Calculated properties

Pt5TiP (P4/mmm, no. 123), neutral titanium-on-phosphorus antisite, 28 atoms/cell | HSE06 | density of states within about 0.4 eV of the Fermi level 0.396 states/eV per atom